Simulation summary

DFT-r2SCAN gives an O atom (bonded to 3 In and 1 Zn at 1.93 to 2.30 Å) in amorphous indium zinc oxide with an atomic In:Zn ratio of 2:1 (non-defective cell, melt-quench realization 2) (remark: such values missed their lab check; a learned potential made the glass) a C_Q (e²qQ/h) of ¹⁷O of -2.20 MHz and a η (EFG) of 0.12.
r²SCAN with semicore states gives an O atom (bonded to 2 Ga and 1 Zn at 1.79 to 2.01 Å) in amorphous In-Ga-Zn oxide (In:Ga:Zn = 1:2:1) (defect-free, quenched sample 3) (remark: such values missed their lab check; a learned potential made the glass) a C_Q (e²qQ/h) of ¹⁷O of 4.98 MHz.
HSE06 on r²SCAN geometries gives an O atom (neighbours Ga at 1.82 Å (which has 3 O), Zn at 1.94 Å (4 O), In at 2.07 Å (5 O); 2.84 Å from the defect) at an O vacancy (charge 0; the missing O was bonded to 2 In and 1 Ga; nearest metals In at 1.7 Å, Ga at 1.7 Å, In at 1.8 Å, Zn at 3.4 Å and In at 3.8 Å) in low-density amorphous structure of InGaZnO₄ at 4.75 grams per cubic centimetre (remark: such values missed their lab check; a learned potential made the glass) a C_Q (e²qQ/h) of ¹⁷O of 5.07 MHz and a η (EFG) of 0.80.
LAK on r²SCAN geometries predicts that an O atom (bonded to 4 In; 2.90 Å from the defect) at interstitial H (charge -1; as H on metal; nearest metals In at 1.9 Å, In at 1.9 Å, In at 2.8 Å, Zn at 3.0 Å and Zn at 3.2 Å) in non-crystalline In–Ga–Zn oxide with [In]:[Ga]:[Zn] = 5:1:6 (remark: such values missed their lab check; a learned potential made the glass; usually not the lowest form at this charge) has a C_Q (e²qQ/h) of ¹⁷O of 2.25 MHz.
LAK on r²SCAN geometries gives an O atom (bonded to 2 In, 1 Ga and 1 Zn; to 2 In and 1 Zn without the defect; 2.78 Å from the defect) at an O vacancy (charge 0; the missing O was bonded to 2 In and 1 Ga; nearest metals Ga at 1.4 Å, In at 1.8 Å, In at 2.3 Å, Zn at 2.7 Å and Zn at 3.4 Å) in non-crystalline In–Ga–Zn oxide with [In]:[Ga]:[Zn] = 4:2:3 (remark: such values missed their lab check; a learned potential made the glass) a C_Q (e²qQ/h) of ¹⁷O of -2.57 MHz.
HSE06 on r²SCAN geometries gives an O atom (bonded to 1 In and 2 Ga at 1.88 to 2.13 Å) in non-crystalline In–Ga–Zn oxide with [In]:[Ga]:[Zn] = 1:3:6 (non-defective cell, melt-quench realization 1) (remark: such values missed their lab check; a learned potential made the glass) a C_Q (e²qQ/h) of ¹⁷O of 5.62 MHz.
HSE06 on r²SCAN geometries gives an O atom (bonded to 2 In, 1 Ga and 1 Zn; 3.61 Å from the defect) at interstitial H (charge -1; as a hydroxyl; nearest metals Ga at 2.4 Å, In at 2.6 Å, In at 2.6 Å, In at 2.6 Å and In at 2.9 Å) in amorphous In-Ga-Zn oxide (In:Ga:Zn = 2:2:1) (remark: such values missed their lab check; a learned potential made the glass; it may ionize in a larger cell; metals trap two of the electrons, and in HSE06 such forms are almost never as stable as charge +1) a C_Q (e²qQ/h) of ¹⁷O of -2.45 MHz.
r²SCAN with semicore states predicts that an O atom (bonded to 2 In and 2 Zn at 2.06 to 2.17 Å) in non-crystalline In–Ga–Zn oxide with [In]:[Ga]:[Zn] = 1:1:2 (non-defective cell, melt-quench realization 2) (remark: such values missed their lab check; a learned potential made the glass; the sign means little, as η is near 1) has a C_Q (e²qQ/h) of ¹⁷O of -2.87 MHz.